Simulation summary

HSE06 on r²SCAN geometries run on amorphous gallium-zinc oxide (1:2 Ga:Zn), Zn atom (neighbours O at 1.90, 1.94 and 2.09 Å; H at 1.68 Å; nearest metal Zn at 3.04 Å; 1.68 Å from the defect) at an O vacancy holding one H (charge +1; as H on metal; the missing O was bonded to 1 Ga and 3 Zn; nearest metals Zn at 1.7 Å, Zn at 2.3 Å, Zn at 2.5 Å, Zn at 2.6 Å and Ga at 3.3 Å) (remark: such values missed their lab check; a learned potential made the glass; includes a lasting rearrangement of the glass; the sign means little, as η is near 1) finished: C_Q(⁶⁷Zn) = -20.3 MHz, quadrupole asymmetry parameter η = 0.96
harmonic transition-state theory on r²SCAN+rVV10//rev-vdW-DF2 run on splitting of surface-bound N2H4 into 2 surface-bound NH2 fragments on iridium(111) with a pre-existing fluorine coverage of 7.8 atoms per nm², lateral cell area: 1.03 nm² (remark: the same calculation in rev-vdW-DF2 missed its lab check on clean surfaces' barriers) finished: log₁₀ of the forward rate constant k_f (s⁻¹) at 200 °C = 5.3, log₁₀ of the forward rate constant k_f (s⁻¹) at 300 °C = 6.8, log₁₀ of the forward rate constant k_f (s⁻¹) at 400 °C = 7.9, log10 of the backward rate constant in site⁻¹ s⁻¹ at 300 °C and unit coverages = 5.6
r2SCAN run on one nitrogen atom introduced into the amorphous Ti35Al15N50 structure, average over simulation cells, lowest-energy site half occupied, in equilibrium with N2 treated as an ideal gas (remark: not checked against measurements; a learned potential made the glass) finished: log10 of the gas pressure in bar at 25 °C = -66.3, log10 of the gas pressure in bar at 100 °C = -51.2, log10 of the gas pressure in bar at 400 °C = -24.5
r2SCAN run on excess Nb atom in non-crystalline W39Si23N38, inserted into the largest voids, then relaxed, average over sites (remark: a learned potential made the glass) finished: Bader partial charge of niobium at the transition state of the lowest-activation-energy hop = 1.62 e, QTAIM atomic volume of Nb at the saddle point of the hop with the smallest migration barrier = 13.7 Å³, local moment on the Nb atom at the top of the lowest migration barrier = 0.1 μ_B, minimum Nb–neighbour separation at the saddle point of the most facile hop = 1.98 Å
r²SCAN+rVV10 run on Ti(OiPr)4 adsorbed on bare TiN(111), ending in Ti, coverage 0.68 per nm², reacted: split into TiC12H27O4 (on Ti) and H (on Ti), 2 C-H bonds opened and 1 Ti-H bond formed (remark: this method missed its lab check; the slab's magnetism is unchecked; the slab's magnetism is probably much exaggerated; other products may be lower) finished: adsorption energy of the reacted state relative to the gas-phase molecule (negative if exothermic) = -6.54 eV
HSE06 on r²SCAN geometries run on amorphous indium-zinc oxide (1:3 In:Zn), O atom (bonded to 3 In and 1 Zn; 2.92 Å from the defect) at interstitial H (charge +1; as a hydroxyl; nearest metals Zn at 2.3 Å, Zn at 2.5 Å, In at 2.8 Å, In at 2.8 Å and In at 3.0 Å) (remark: such values missed their lab check; a learned potential made the glass; includes a lasting rearrangement of the glass) finished: C_Q(¹⁷O) = -3.37 MHz
RPBE//r²SCAN+rVV10 run on partially Br-substituted Ge(110):H (one H per top Ge atom, 0.7 H nm⁻² exchanged for Br), reaction H(surface) + 1/2 Br2(g) → Br(surface) + 1/2 H2(g), 1.36 nm² surface cell (remark: r2SCAN+rVV10 missed its lab check on metals) finished: coverage-averaged reaction energy, 0 → this coverage = -1.11 eV
r2SCAN run on rhombohedral AlLaO3, defect pair of oxygen-site nitrogen and aluminum-site silicon, charge +4, C1 symmetry, local vibrational mode: the 2nd highest of 5 found about its light atoms (remark: its lab check passed, but had no case like this) finished: ²⁸Si→³⁰Si isotope shift of the harmonic frequency for the defect's Si atom = -12.4 1/cm